compound; symmetry; case; functional; remark; result
an adlayer of atomic F on Si-terminated Mo5Si3(110); -; 1.01 nm² cell; rev-vdW-DF2; not checked against measurements; "mean formation energy per adsorbate at 1.0 per nm², against F₂(g) -3.87 eV; mean formation energy per adsorbate at 4.0 per nm², against F₂(g) -3.81 eV; mean formation energy per adsorbate at 6.0 per nm², against F₂(g) -3.78 eV; mean formation energy per adsorbate at 8.0 per nm², against F₂(g) -3.73 eV; mean formation energy per adsorbate at 9.9 per nm², against F₂(g) -3.70 eV; mean formation energy per adsorbate at 11.9 per nm², against F₂(g) -3.66 eV"
lithium interstitial in amorphous Si₂N₂O; -; in charge state +1, E_F = (E_VBM + E_CBM)/2, averaged over the most favourable site per cell; PBEsol on r²SCAN geometries; "not checked against measurements; a learned potential made the glass; the guest binds to a flaw of the glass in some cells"; "insertion energy relative to bulk Li -1.51 eV; solution energy referenced to the isolated Li atom -3.19 eV"
pristine NiAl(110); -; "reaction [C6H6N]* + HfCl4 → Cl* + [C6H6N]HfCl3 at a full inhibitor layer of aniline (bound by aniline → C6H6N* + ½ H2; 4.3 per nm²), less one molecule per cell,, 0.92 nm² supercell"; rev-vdW-DF2//r²SCAN+rVV10; "not checked against measurements; from a constrained structure, not a true saddle"; "energy of the transition state with respect to the separated reactants -0.07 eV; reaction barrier from the adsorbed state 0.46 eV"
Mo₃Si (trimolybdenum silicide); Pm-3n, cubic; Cl interstitial; r2SCAN; a host atom left its site as it relaxed; "defect relaxation volume (216-site supercell) 21.9 Å³; shortest defect–Si distance 2.02 Å; Bader charge of the Cl defect atom -1.16 e"
gaseous Rh(CO)3(NO); -; name: tricarbonyl(nitrosyl)rhodium; B2GP-PLYP-D3(BJ)//ωB97X-D3(BJ); "not checked against measurements; spin-contaminated"; anion vertical detachment energy 2.54 eV
La_Hf–V_O complex at the 180° (100) domain wall in orthorhombic Pca2_1 Hf₀.₅Zr₀.₅O₂; -; one defect pair of net charge +1 per 51 Å² of wall, located at (0, 0, 0) and (0.25, -0.25, -0.25) of the non-polar parent cell, 3-coordinate oxygen site, cation species alternating plane by plane along c, tetragonal pattern conserved, polar layers in registry; r²SCAN+rVV10; -; "smallest La bond length, most stable domain-wall configuration 2.27 Å; Bader partial charge of the lanthanum atom at its most favorable site at the domain wall 2.11 e; shortest bond length of La in the energetically favored domain 2.27 Å; Bader partial charge of the lanthanum atom in its preferred domain 2.11 e"
low-density a-InGaZnO₄ (ρ = 4.75 g/cm³); -; In atom (bonded to 5 O at 2.04 to 2.22 Å), quenched, defect-free, sample ID 5; r²SCAN with semicore states; "such values missed their lab check, which had only other elements; a learned potential made the glass"; ¹¹⁵In NMR quadrupolar coupling parameter C_Q 152 MHz
zincblende indium monophosphide; -; Nb-for-In substitution, neutral defect with 2 unpaired electrons, concentration 1 × 10²⁰ cm⁻³; HSE06 (partly with r²SCAN force constants) + T-matrix and Boltzmann transport; "the same calculation in r2SCAN missed its lab check; leaves out scattering by the defect's spin or reorientation; from a small supercell, whose images affect the defect strongly"; "average rate of phonon scattering by defects at 0.5 THz 0.017 ns⁻¹; average rate of phonon scattering by defects at 1 THz 0.39 ns⁻¹; average rate of phonon scattering by defects at 1.5 THz 3.1 ns⁻¹; average rate of phonon scattering by defects at 2 THz 17 ns⁻¹; average rate of phonon scattering by defects at 3 THz 23 ns⁻¹"
amorphous oxide with a metal composition of In:Ga:Zn = 10:1:1; -; In atom (bonded to 5 O at 2.05 to 2.23 Å), quenched, defect-free, sample ID 2; LAK on r²SCAN geometries; "such values missed their lab check, which had only other elements; a learned potential made the glass"; ¹¹⁵In NMR quadrupolar coupling parameter C_Q 261 MHz
gas-phase dissociative ionization e⁻ + C2HF3 → CF2=CH⁺ + F + 2 e⁻; -; parent molecule: trifluoroethylene; CCSD(T)//ωB97X-D3(BJ); a ground state's spin is unsure; thermochemical threshold at 0 K 15.43 eV
t-phase (P42/nmc) HfO₂ with La and Gd dopants on 3.12% and 3.12% of the cation sites and compensating vacancies on 1.56% of the O sublattice; -; cell and ions relaxed to zero stress, single Hf₃₀LaGdO₆₃ SQS cell; PBEsol; "not checked against measurements; the tetragonal cell is distorted, and is tetragonal only on average"; "shortest pseudocubic lattice parameter 5.090 Å; intermediate pseudo-cubic cell parameter 5.092 Å; long-axis lattice parameter of the pseudocubic cell 5.166 Å"
surface reaction SiF₂_ads → SiF_ads + F_ads on single-crystal Mo(321); -; -; rev-vdW-DF2; not checked against measurements; reaction energy relative to isolated adsorbed species, without coadsorbate interactions -0.86 eV
gas-phase dissociation InMe(OH)2 → In(OH)2 + CH3; -; -; PBE0-D3(BJ)//ωB97X-D3(BJ); not checked against measurements; bond cleavage energy at 0 K 2.54 eV
Ti(CH3NCH2)(N(CH3)2)Cl2 adsorbed on Si-terminated C54-TiSi2(111); -; -; rev-vdW-DF2; this method missed its lab check; formation energy (reference states: Ti(s), CH₄(g), NH₃(g), HCl(g), H₂(g)) -0.97 eV
(100) HfF₄ with one additional HfF₄ unit; -; reaction Hf(acac)3* + F* + Sn(acac)2(g) → Hf(acac)4* + SnF(acac)(g) at the added Hf atom (originally bonded to 6 F), 1.52 nm² surface cell; r²SCAN+rVV10; "not checked against measurements; a state may be metastable; crowded by its periodic images"; reaction energy of the ligand's uptake 0.57 eV
the reaction Ti(N(CH3)2)2Cl2(g) + 15/4 [AlH(CH3)2]2(g) → Al3Ti(s) + 2 Al(N(CH3)2)(CH3)2(g) + 2 Al(CH3)2Cl(g) + 1/2 AlH2(CH3)(g) + 13/2 CH4(g); -; -; r²SCAN+rVV10//rev-vdW-DF2; this method missed its lab check, putting depositions too far uphill; "ΔE_elec of reaction -2.47 eV; reaction free energy at 200 °C with each gas at 1 bar -5.70 eV; reaction free energy at 300 °C with each gas at 1 bar -6.42 eV; reaction free energy at 400 °C with each gas at 1 bar -7.12 eV"